Computed values

Ca2AgCu2 in No. 15 / HISS / calculated E_gap 0.0 eV
TiNi2Ga in P4/mmm / optPBE-vdW / calculated E_gap 0.0 eV
Ta2PtPd4 in C2/m, (001) surface, 12.6 Å film / PBEsol / calculated E_gap 0.0 eV
WPd12 in Im-3 / PBEsol / calculated E_gap 0.0 eV
Pd6Zn2B, film with its surfaces parallel to the (111) planes, ~9 Å thick, indexed on the ordered crystal's axes, outermost Pd replaced by Rh / PBEsol / calculated E_gap 0.0 eV
LiSr4Nb3O12 in No. 229 / HSE06 / calculated E_gap 4.0 eV
Y3NiGa3Si2(10-10) surface in No. 189, thickness t = 17.6 Å / LDA / calculated E_gap 0.0 eV
NaMg2AlSe4(100) surface in No. 121, thickness t = 9.4 Å / r2SCAN / calculated E_gap 2.1 eV
Na4InBr5, film with its surfaces parallel to the (100) planes, roughly 14 Å in thickness, a {310} face of the cubic parent, outermost sodium substituted with potassium / r2SCAN / calculated E_gap 2.4 eV
IrAu8 in No. 139 / HSE06 / calculated E_gap 0.0 eV
LiAgPb2Te2F2 in No. 115 / HSE06 / calculated E_gap 1.6 eV
ordered NbW0.8Mo0.2 in No. 123 / HISS / calculated E_gap 0.0 eV
PtPd3Ag2(100) surface in No. 11, thickness t = 7.9 Å / PBEsol / calculated E_gap 0.0 eV
CdMgZnS3 in No. 6 / vdW-DF3-opt1 / calculated E_gap 1.7 eV
Ta5Te2 in No. 139 / rVV10 / calculated E_gap 0.0 eV
Ti5Re3 in No. 25 / HSE06 / calculated E_gap 0.0 eV